Simulation summary

Within r2SCAN, rhombohedral AsTeY$_{2}$ (space group R$\bar{3}$m, No. 166) is found to have a mass per unit volume of 5.853 g/cm³, an average nearest-neighbor distance of 2.938 Å, a unit cell dimension a of 4.200 Å, a c of 21.20 Å and a ⟨d$_{NN}$⟩ (Y site, 6-fold coordination) of 3.006 Å.
Measurements on unstrained HgSe (zinc blende, F-43m) find a density of 8.11 g/cm³. Within r2SCAN, tiemannite (mercury selenide) ((110) biaxial strain, ε = +1%) is found to have a mass per unit volume of 7.781 g/cm³, an average nearest-neighbor distance of 2.686 Å, a shortest Se nearest-neighbour distance of 2.686 Å, a maximum first-shell Se–neighbour separation r$_{max}$ of 2.687 Å and a lattice strain perpendicular to the (110) planes of -1.053 %.
tetragonal Ag$_{2}$BaGaZn (space group I4mm, No. 107) was studied in r2SCAN, where its mass per unit volume equals 6.953 g/cm³, its average nearest-neighbor distance equals 2.813 Å, its unit cell dimension a equals 4.844 Å, its c equals 9.938 Å, its average bond length from Zn to its 4 closest atoms equals 2.690 Å and its average bond length from Ag to its 4 closest atoms equals 2.688 Å.
tetragonal IrPtTaZn (space group I$\bar{4}$m2, No. 119) was studied in r2SCAN, where its mass per unit volume equals 17.56 g/cm³, its average nearest-neighbor distance equals 2.742 Å, its unit cell dimension a equals 3.991 Å, its c equals 7.524 Å and its ⟨d$_{NN}$⟩ (Ir site, 12-fold coordination) equals 2.769 Å.
Sc3Ag2Zn (space group P4/mmm) was studied in PBEsol, where its mass per unit volume equals 6.100 g/cm³, its average nearest-neighbor distance equals 2.893 Å, its unit cell dimension a equals 3.346 Å, its c equals 10.11 Å and its ⟨d$_{NN}$⟩ (Ag site, 8-fold coordination) equals 2.927 Å.
Within PBEsol, monoclinic nickel niobate (space group C2/m, No. 12) is found to have a mass per unit volume of 5.309 g/cm³, an average nearest-neighbor distance of 1.866 Å, a unit cell dimension a of 9.755 Å, a lattice constant b of 3.700 Å, a c of 6.507 Å and a cell angle beta (conventional cell) of 114.9 deg.
Within PBEsol, trigonal AgBiGe (space group P3m1, No. 156) is found to have a mass per unit volume of 9.414 g/cm³, an average nearest-neighbor distance of 2.732 Å, a unit cell dimension a of 4.394 Å, a c of 4.108 Å and a ⟨d$_{NN}$⟩ (Ag site, 6-fold coordination) of 2.812 Å.
Within r2SCAN, tetragonal Al$_{2}$RhZr (space group P4/mmm, No. 123) is found to have a mass per unit volume of 6.284 g/cm³, an average nearest-neighbor distance of 2.816 Å, a unit cell dimension a of 3.983 Å, a c of 4.133 Å and a ⟨d$_{NN}$⟩ (Rh site, 12-fold coordination) of 2.852 Å.
rhombohedral Hg$_{3}$SnTe$_{5}$Zn (space group R3m, No. 160) was studied in r2SCAN, where its mass per unit volume equals 6.577 g/cm³, its average nearest-neighbor distance equals 2.809 Å, its unit cell dimension a equals 4.574 Å, its c equals 59.53 Å and its ⟨d$_{NN}$⟩ (Sn site, 4-fold coordination) equals 3.127 Å.
Within r2SCAN, rhombohedral ordered Mg$_{0.2}$Cd$_{0.2}$Zn$_{0.6}$Se (space group R3m, No. 160) is found to have a mass per unit volume of 4.916 g/cm³, an average nearest-neighbor distance of 2.491 Å, a unit cell dimension a of 4.099 Å, a c of 50.67 Å and a ⟨d$_{NN}$⟩ (Se site, 4-fold coordination) of 2.520 Å.
monoclinic CSi$_{3}$ (space group P2/m, No. 10) was studied in r2SCAN, where its mass per unit volume equals 2.930 g/cm³, its average nearest-neighbor distance equals 1.925 Å, its unit cell dimension a equals 5.644 Å, its lattice constant b equals 3.022 Å, its c equals 6.401 Å and its cell angle beta (conventional cell) equals 91.78 deg.
Within rVV10, tetragonal FeSe$_{2}$Zn (space group P$\bar{4}$m2, No. 115) (remark: not the ground state) is found to have a mass per unit volume of 5.156 g/cm³, an average nearest-neighbor distance of 2.527 Å, a unit cell dimension a of 4.047 Å, a c of 5.491 Å and a ⟨d$_{NN}$⟩ (Zn site, 8-fold coordination) of 2.694 Å.
tetragonal As$_{4}$BeSi$_{2}$Zn (space group I$\bar{4}$, No. 82) was studied in r2SCAN, where its mass per unit volume equals 4.427 g/cm³, its average nearest-neighbor distance equals 2.319 Å, its unit cell dimension a equals 5.464 Å, its c equals 10.81 Å and its ⟨d$_{NN}$⟩ (Zn site, 4-fold coordination) equals 2.424 Å.
Within r2SCAN, half-Heusler titanium cobalt antimonide (uniaxially strained by -1% along [110]) is found to have a mass per unit volume of 7.606 g/cm³, an average nearest-neighbor distance of 2.519 Å, a shortest Co nearest-neighbour distance of 2.516 Å, a maximum first-shell Co–neighbour separation r$_{max}$ of 2.546 Å and a mean transverse normal strain of 0.284 %.
monoclinic CdPb$_{3}$S$_{4}$ (space group C2/m, No. 12) was studied in HSE06, where its mass per unit volume equals 7.153 g/cm³, its average nearest-neighbor distance equals 2.811 Å, its unit cell dimension a equals 13.68 Å, its lattice constant b equals 4.133 Å, its c equals 7.200 Å and its cell angle beta (conventional cell) equals 100.4 deg.
tetragonal GeSbV (space group I4mm, No. 107) was studied in r2SCAN, where its mass per unit volume equals 7.955 g/cm³, its average nearest-neighbor distance equals 2.699 Å, its unit cell dimension a equals 3.417 Å, its c equals 8.772 Å and its ⟨d$_{NN}$⟩ (Sb site, 10-fold coordination) equals 2.875 Å.
tetragonal Al$_{3}$NiRu$_{2}$ (space group P4/mmm, No. 123) was studied in PBEsol, where its mass per unit volume equals 7.418 g/cm³, its average nearest-neighbor distance equals 2.539 Å, its unit cell dimension a equals 2.969 Å, its c equals 8.682 Å and its ⟨d$_{NN}$⟩ (Ni site, 8-fold coordination) equals 2.534 Å.
Experiment gives SeO2 (selenolite, tetragonal, P42/mbc) a density of 4.161 g/cm³ (299 K, X-ray diffraction). Within PBEsol, orthorhombic selenium dioxide (space group Ima2, No. 46) is found to have a mass per unit volume of 3.679 g/cm³, an average nearest-neighbor distance of 1.687 Å, a unit cell dimension a of 6.643 Å, a lattice constant b of 13.97 Å, a c of 4.317 Å and a mean first-shell distance ⟨R⟩ for the Se site of 1.937 Å.
orthorhombic As$_{2}$Ga$_{3}$P (space group Imm2, No. 44) was studied in r2SCAN, where its mass per unit volume equals 4.935 g/cm³, its average nearest-neighbor distance equals 2.393 Å, its unit cell dimension a equals 3.957 Å, its lattice constant b equals 11.87 Å, its c equals 5.590 Å and its ⟨d$_{NN}$⟩ (Ga site, 4-fold coordination) equals 2.422 Å.
hexagonal AlCaLi (space group P$\bar{6}$2m, No. 189) was studied in r2SCAN, where its mass per unit volume equals 1.601 g/cm³, its average nearest-neighbor distance equals 3.022 Å, its unit cell dimension a equals 8.050 Å, its c equals 4.103 Å and its ⟨d$_{NN}$⟩ (Li site, 12-fold coordination) equals 3.318 Å.
As measured, SiO2 (α-tridymite) at ambient pressure has a density of 2.27 g/cm³ (298 K). Within PBEsol, monoclinic silica (space group P2$_{1}$, No. 4) (under an applied pressure of 8 GPa) is found to have a mass per unit volume of 2.795 g/cm³, an average nearest-neighbor distance of 1.604 Å, a shortest Si nearest-neighbour distance of 1.595 Å, a maximum first-shell Si–neighbour separation r$_{max}$ of 1.619 Å and a volumetric change of -22.35 %.
tetragonal In$_{2}$MgN$_{4}$Si (space group I$\bar{4}$2m, No. 121) was studied in r2SCAN, where its mass per unit volume equals 5.423 g/cm³, its average nearest-neighbor distance equals 1.905 Å, its unit cell dimension a equals 4.787 Å, its c equals 9.035 Å and its ⟨d$_{NN}$⟩ (In site, 4-fold coordination) equals 2.144 Å.
tetragonal MgPd$_{6}$Ta (space group P4/mmm, No. 123) was studied in r2SCAN, where its mass per unit volume equals 11.54 g/cm³, its average nearest-neighbor distance equals 2.748 Å, its unit cell dimension a equals 3.938 Å, its c equals 7.832 Å and its ⟨d$_{NN}$⟩ (Ta site, 12-fold coordination) equals 2.752 Å.
Within r2SCAN, monoclinic Co$_{2}$CrTa$_{2}$V (space group C2/m, No. 12) is found to have a mass per unit volume of 12.16 g/cm³, an average nearest-neighbor distance of 2.507 Å, a unit cell dimension a of 8.262 Å, a lattice constant b of 4.927 Å, a c of 4.698 Å and a cell angle beta (conventional cell) of 123.7 deg.